Calculated properties

| Formula | Symmetry | Case | Functional | Remark | Result |
|---|---|---|---|---|---|
| monoclinic ZrO2 | - | complex formed by C incorporated on the O sublattice and Ca incorporated on the Zr sublattice, charge -1, spin 1/2, on the O site with 3 Zr at a mean 2.09 Å, about C1 symmetry, nucleus: C with 1 O at 1.44 Å and 2 Zr at 2.15 to 2.25 Å, part of the defect and with the most spin | DD-PBE0 on HSE06 geometries | - | isotropic ¹³C hyperfine coupling a 72.2 MHz; axial ¹³C hyperfine coupling b (A∥ = a + 2b) 60.9 MHz; net spin on the atom (in its Voronoi cell) 0.690 electrons |
| Re | P6_3/mmc | Ca dissolved | r2SCAN | this method missed its lab check on differences between solutes; may not be converged with the cell's size; this route is in doubt | equilibrium activation energy of diffusion by vacancies, from its most stable site 4.00 eV |
| 4H-SiC | P6_3mc | complex formed by Sc incorporated on the Si sublattice and F in an interstitial position, 4H polytype, charge +1, Cs symmetry, atom: the defect's F, with 1 C and 1 Sc as neighbours | PBEsol at r2SCAN's lattice | - | single-atom (Einstein) wavenumber (stiffest axis, with all other atoms held) 775 cm-1 |
| Li/Ta co-doped rocksalt GaN with 12.5% Li and 12.5% Ta on the cation sites | - | zero stress, one Ga36Li6Ta6N48 special quasirandom structure (SQS) | LDA | the same calculation in r2SCAN+rVV10 missed its lab check | energy relative to the wurtzite phase 349.6 meV per formula unit |
| Si vacancy with added 4 H near the interface of HfO2/SiO2 on Si(001) | - | 3.0 Å deep in Si, interface 1, top SiO2/Si(001) interface | HSE06 | one site in one model; not checked against measurements | binding energy (positive if bound) relative to 4 free H atoms (Fermi level at the CBM of Si) 11.70 eV |
| interstitial O near the interface of amorphous HfO2 on amorphous SiO2 | - | 5.3 Å into the amorphous HfO2 from interface 1, bonded to 2 O at charge +2, bonded to 3 Hf at charge -2 | HISS | one site in one model; a metastable level in HSE06; the defect moves or rebonds away from this site; the same calculation in HSE06 missed its lab check | transition level above valence band of amorphous HfO2 (-1/-2) 1.71 eV |
| intact Si–N bond near the interface between Si4O5N2 and Si(001) | - | 0.9 Å into the Si from interface 1, total charge 0, reaction: Si-N + H2O → Si-OH + H-N | r2SCAN | one path at one site in one model; an end point may not be fully relaxed; only H's modes are counted, with one too many at the saddle; not checked against measurements | zero-point correction to the forward barrier (with hydrogen) -0.014 eV; zero-point correction to the forward barrier (with deuterium) -0.010 eV; zero-point correction to the reverse barrier (with hydrogen) -0.011 eV; zero-point correction to the reverse barrier (with deuterium) -0.008 eV; zero-point correction to the reaction energy (with hydrogen) -0.004 eV; zero-point correction to the reaction energy (with deuterium) -0.003 eV |
| amorphous GaZnO_x (Ga/Zn = 2/1) | - | Zn atom (bonded to 3 O; to 4 O without the defect; 3.69 Å from the defect) at an O vacancy holding one H (charge -1; as H on metal; the missing O was bonded to 2 Ga and 1 Zn; nearest metals Zn at 1.8 Å, Ga at 1.8 Å, Ga at 2.4 Å, Ga at 3.0 Å and Ga at 3.2 Å) | LAK on r2SCAN geometries | such values missed their lab check; a learned potential made the glass; it may ionize in a larger cell; metals trap two of the electrons | quadrupole coupling C_Q of ⁶⁷Zn 37.1 MHz |
| SiH2I2* → SiH2I* + I* over Si-terminated CoSi2(111) in the presence of 1.3 iPr-amd per nm² | - | 1.49 nm² cell, iPr-amd: N,N'-diisopropylacetamidinate | optB88-vdW//rev-vdW-DF2 | the same calculation in rev-vdW-DF2 missed its lab check on clean surfaces' barriers; the clean surface's cell may differ in width; it binds differently on the clean surface | energy of the transition state less that on the clean surface, both relative to the gas -0.05 eV |
| the reaction Si2Cl6* → SiCl2SiCl3* + Cl* on Ni-terminated δ-Ni2Si(100) (axes b < a < c) precovered with 3.8 CO per nm² | - | 1.05 nm² cell | RPBE//rev-vdW-DF2 | the layer rearranges into a higher form than its reference, and a lower one may exist; DFT didn't follow the whole path; the reactant is unbound in this method, so this means little | activation barrier from the adsorbed reactant 1.22 eV |
| vapor-phase conversion of HfH3(CH3O) and SiH4 into HfH4 and SiH3OCH3 by exchange of ligands | - | - | transition-state theory with Eckart tunneling on PBE0-D3(BJ)//ωB97X-D3(BJ) | not checked against measurements; in ωB97M-V at 300 °C it's limited by the products' separation, so only an upper bound | log10 of the rate constant in cm³ molecule⁻¹ s⁻¹ (100 °C, high-pressure limit) -29.3; log10 of the rate constant in cm³ molecule⁻¹ s⁻¹ (200 °C, high-pressure limit) -25.0; log10 of the rate constant in cm³ molecule⁻¹ s⁻¹ (300 °C, high-pressure limit) -22.2; log10 of the rate constant in cm³ molecule⁻¹ s⁻¹ (400 °C, high-pressure limit) -20.2 |
| amorphous GaZnO_x (Ga/Zn = 1/2) | - | Zn atom (with a share of the trapped electrons; neighbours O at 1.89, 2.03 and 2.28 Å; nearest metal Zn at 2.47 Å; 3.88 Å from the defect) at interstitial H (charge -1; as a hydroxyl; nearest metals Zn at 2.4 Å, Zn at 2.4 Å, Zn at 2.7 Å, Zn at 2.9 Å and Ga at 3.3 Å) | r2SCAN | not checked against measurements; a learned potential made the glass; metals trap two of the electrons, and in HSE06 such forms are almost never as stable as charge +1; includes a lasting rearrangement of the glass; without the cell's charged background, about 0.2 eV higher per unit of positive charge; with the core hole its sign may differ | initial-state Zn 1s binding-energy shift (relative to its element's mean in the defect-free film) 0.78 eV; initial-state Zn 1s binding-energy shift (relative to the same atom without the defect) 0.49 eV |
| amorphous InGaZnO4 with a surface OH density of 6.9 nm⁻² | - | reaction O-H* + GaMe3 → O-GaMe2* + CH4 (first ligand exchange), A_cell = 1.16 nm² | r2SCAN+rVV10 | one patch of a glass that a learned potential made | H-C distance at the transition state (a bond that the reaction forms) 1.35 Å; Ga-O distance at the transition state (a bond that the reaction forms) 2.98 Å; O-H distance at the transition state (a bond that the reaction breaks) 1.29 Å; Ga-C distance at the transition state (a bond that the reaction breaks) 2.22 Å; lower bound on the transition state's imaginary frequency 1038 cm-1 |
| dangling bond of Si3≡Si• type near the Si(001)/HfO2 interface | - | 0.7 Å into the Si from interface 2, the lower (001) face of Si against HfO2, total charge 0, reaction: Si• + HF → Si-F + H | r2SCAN + harmonic transition-state theory | one path at one site in one model; the released atom ends up bonded, not free; more than one step, with one saddle converged; a carrier stays in the bands, so the reacting atoms have another charge; only H's modes are counted; no tunnelling; not checked against measurements | kinetic isotope effect on the reverse rate, hydrogen over deuterium (at 125 °C) 2.1; kinetic isotope effect on the reverse rate, hydrogen over deuterium (at 400 °C) 1.7 |
| bare Al(111) | - | gain peak (mostly the rock of CH3 bonded to N; the lower in wavenumber of 2 such) in the infrared difference spectrum (after less before, reacting groups only, field normal to the surface, 20 cm-1 line width) of the step SiMe3(NMe2) → SiMe3* + NMe2*, 1.1 nm² cell | r2SCAN+rVV10 | not checked against measurements; the product may have lower forms | infrared intensity gained (per cell, as that of one line of the same height) 1.6 km/mol |
| SnF4 (001) surface | - | reaction Sn(CF3COO)* + 3 F* → Sn vacancy + SnF3(CF3COO)(g) at a top Sn atom (originally bonded to 6 F), 1.65 nm² slab cell | RPBE//r2SCAN+rVV10 | not checked against measurements | desorption energy of the etch product 1.04 eV |
| amorphous In-Ga-Zn oxide (In:Ga:Zn = 5:1:6) | - | O atom (bonded to 2 In and 2 Zn; 2.97 Å from the defect) at an O vacancy holding two H (charge +2; as one H on metal and a hydroxyl; the missing O was bonded to 4 Zn; nearest metals Zn at 1.9 Å, Zn at 1.9 Å, Zn at 2.0 Å, Zn at 2.0 Å and Ga at 3.6 Å) | LAK on r2SCAN geometries | such values missed their lab check; a learned potential made the glass | quadrupole coupling C_Q of ¹⁷O 2.83 MHz |
| heavily manganese-doped 3C-SiC (F-43m, doping concentration 1.5×10²¹ cm⁻³, 3.12% Si-site substitution) | - | regularly spaced neutral dopants, constrained to the pristine r2SCAN cell, no SO coupling | TASK on r2SCAN geometries | not checked against measurements | calculated mean energy of the majority-spin impurity band in the gap (above the valence band edge) 1.43 eV; calculated bottom of the majority-spin impurity band in the gap (above the valence band edge) 1.20 eV; calculated top of the majority-spin impurity band in the gap (above the valence band edge) 1.59 eV; filling of the majority-spin impurity band in the gap 33 %; share on Mn of the majority-spin impurity band in the gap 43 %; share on Mn's neighbors of the majority-spin impurity band in the gap 28 % |
| WS2 (6L, AbA-BcB-AbA-BcB-CaC-AbA) | - | stacking notation starts at the bottom, capitals mark anions | LDA | not checked against measurements | mean electrostatic potential at layer 2's atoms minus layer 1's (from the bottom) -65.9 mV; mean electrostatic potential at layer 3's atoms minus layer 2's (from the bottom) 76.7 mV; mean electrostatic potential at layer 4's atoms minus layer 3's (from the bottom) -77.9 mV; mean electrostatic potential at layer 5's atoms minus layer 4's (from the bottom) -78.6 mV; mean electrostatic potential at layer 6's atoms minus layer 5's (from the bottom) -91.4 mV |
| first transition state in the aqueous cleavage of the Si-H bond of Si(SiH3)3-H (a cluster model of silicon) by HF2⁻ | - | 2 further explicit waters, etchant at 1 mol/L, associative path; at this point: Si-F forms | B3LYP-D4/C-PCM | - | Si-H distance (bond to the leaving group) 1.485 Å; magnitude of the imaginary frequency 106 cm-1; Si-F distance (forming bond) 2.238 Å; angle between the forming bond and the bond to the leaving group 80 degrees |
| TiC | Fm-3m | vacancy-mediated Fe diffusion, at a C lattice site with a paired C vacancy, rich limits bounded by the pure elements or by spontaneously forming vacancies, no competing compounds included | r2SCAN | this method missed its lab check; a lower path may be missing; diffusion in real samples may be far faster | activation energy of diffusion with equilibrium vacancies (Ti-rich) 2.13 eV; activation energy of diffusion with equilibrium vacancies (C-rich) 2.93 eV |
| CH3NH2 on the Al-terminated (100) surface of NiAl | - | - | detailed balance with unit sticking on RPBE//rev-vdW-DF2 | the same calculation in rev-vdW-DF2 missed its lab check on binding energies | log10 of the desorption rate constant in s⁻¹ (200 °C) 7.7; log10 of the desorption rate constant in s⁻¹ (300 °C) 9.2; log10 of the desorption rate constant in s⁻¹ (400 °C) 10.2 |
| NH2NH(ads) → NH2N(ads) + H(ads) on the Rh(100) surface | - | - | optB88-vdW//rev-vdW-DF2 | not checked against measurements | reaction energy (each species adsorbed separately) 0.04 eV |
| gaseous InMe(OMe)2 | - | name: dimethoxo(methyl)indium | binary-encounter-Bethe (BEB) theory on Hartree-Fock orbitals with an ωB97M-V threshold | this method missed its lab check | peak total electron-impact ionization cross section 15.5 Å² |
| chlorinated (110) surface of rutile TiO2 bearing 2.6 Cl/nm² at terminal sites and 2.6 Cl/nm² at bridging sites | - | etch step *TiCl2 + HCl(g) → *TiCl2-Cl + H (on 1 O), where Cl is shared with Ti (HCl splitting its H-Cl bond), Ti–O = 1.83/1.84/1.96/2.01 Å and Ti–Cl = 2.47/2.50 Å for one Ti of the site before the step, 1.15 nm² supercell | HSE06-D3(BJ)//r2SCAN+rVV10 | not checked against measurements; a higher saddle may lie on the way; includes the strain of a crowded layer; other bonds change too; sensitive to the slab's thickness; the product isn't quite the equation's; the saddle covers only a later part of the step; the saddle covers only part of the step | reverse barrier 1.01 eV |
| α-cristobalite SiO2(101) with a single-silanol surface concentration of 4.9 × 10¹⁴ cm⁻² | - | reaction B-O-H* + Ti(OMe)4 → B-O-Ti(OMe)3* + MeOH (next cycle's ligand exchange; following O-H* + BCl3 → O-BCl2* + HCl and then O-BCl2* + H2O → O-BCl(OH)* + HCl and then O-BCl(OH)* + H2O → O-B(OH)2* + HCl; the grafted B is bonded to one O of the surface), A_cell = 1.63 nm² | RPBE//r2SCAN+rVV10 | r2SCAN+rVV10 missed its lab check on barriers | activation barrier (from the adsorbed state) 0.78 eV; transition-state energy (relative to the separated reactants) 1.02 eV; reverse barrier (from the adsorbed products) 0.44 eV; overall barrier (largest rise from any state to a later one, desorption included) 1.02 eV |
| As vacancy near the interface of Al2O3 on As-terminated GaAs(001) | - | 0.7 Å into the GaAs from interface 1, the upper As-terminated (001) face of GaAs against Al2O3, at a site bonded to 2 Al + 2 Ga, Fermi level at the VBM of GaAs, against grey As | HISS | one site in one model; includes a wider rearrangement of the stack; the defect moves or rebonds away from this site; not checked against measurements | formation energy (charge -1) 3.73 eV |
| amorphous InZnO_x (In/Zn = 1/3) | - | O atom (neighbours Zn at 1.85 Å (which has 3 O), Zn at 1.89 Å (4 O), Zn at 1.89 Å (4 O); 3.74 Å from the defect) at an O vacancy (charge 0; the missing O was bonded to 1 In and 3 Zn; nearest metals Zn at 1.8 Å, Zn at 1.9 Å, In at 2.2 Å, Zn at 2.8 Å and Zn at 3.4 Å) | LAK ΔSCF on r2SCAN geometries | not checked against measurements; a learned potential made the glass | core-level O 1s binding-energy shift (relative to its element's mean in the defect-free film) 0.01 eV |
| MoP | P-6m2 | Re incorporated on the Mo sublattice | RPBE on r2SCAN geometries | not checked against measurements | solution energy (against bulk Re and bulk Mo) 0.86 eV |
| periclase (MgO) | - | native O interstitial, overall spin moment 1 μB when the defect charge is -1, 0 μB when it is -2 | HSE06 + one-dimensional multiphonon theory | one charge is never the lowest (negative U); the carrier changes its orbital on the way; one vibration describes it poorly; from an extrapolated curve; other routes probably dominate; such values missed their lab check badly, and real capture can be far faster | direct multiphonon capture cross-section at 300 K (hole capture at charge -2) 4.6e-24 cm²; direct multiphonon capture cross-section at 150 K (hole capture at charge -2) 2.1e-24 cm²; direct multiphonon capture cross-section at 450 K (hole capture at charge -2) 2.5e-23 cm²; direct multiphonon capture coefficient at 300 K (hole capture at charge -2) 3.5e-17 cm³/s; activation energy of the capture cross-section near 300 K (hole capture at charge -2) 0.08 eV |
| In2O3 with an amorphous structure | - | In atom (bonded to 6 O; 2.74 Å from the defect) at interstitial H (charge -1; as a hydroxyl; nearest metals In at 2.6 Å, In at 2.7 Å, In at 2.7 Å, In at 2.9 Å and In at 2.9 Å) | HSE06 on r2SCAN geometries | such values missed their lab check, which had only other elements; a learned potential made the glass; metals trap two of the electrons, and in HSE06 such forms are almost never as stable as charge +1; includes a lasting rearrangement of the glass; the sign means little, as η is near 1 | quadrupole coupling C_Q of ¹¹⁵In -92 MHz |
| amorphous oxide with a metal composition of In:Ga:Zn = 2:1:3 | - | O atom (bonded to 2 In and 2 Zn; 2.88 Å from the defect) at an O vacancy (charge 0; the missing O was bonded to 3 In and 1 Zn; nearest metals In at 2.2 Å, In at 2.3 Å, Zn at 2.4 Å, Zn at 3.2 Å and Zn at 3.2 Å) | LAK on r2SCAN geometries | such values missed their lab check; a learned potential made the glass; it may ionize in a larger cell; includes a lasting rearrangement of the glass | quadrupole coupling C_Q of ¹⁷O 3.56 MHz |